crystal	space group	method	theoretical absorption edge offset above E$_{g}$ [eV]	threshold energy for direct absorption of 10 per micrometer [eV]	direct absorption coefficient at 589 nm [per μm]	ideal PCE at 0.5 μm absorber thickness (direct transitions only) [%]
SrSe$_{2}$	I4/mcm	r²SCAN+rVV10 shifted to the HSE06 gap	1.06	3.00	0.00	5.8
alpha-gadolinium(III) sulfide	-	r²SCAN shifted to the HSE06 gap	0.48	3.01	1.5	17.8
BaLaAgTe$_{2}$Se	Cmcm	r²SCAN+rVV10 shifted to the HSE06 gap	0.54	2.92	0.069	12.9
Rb$_{2}$KAu$_{3}$As$_{2}$	R$\bar{3}$m	r²SCAN+rVV10 shifted to the HSE06 gap	0.19	2.29	5.8	22.3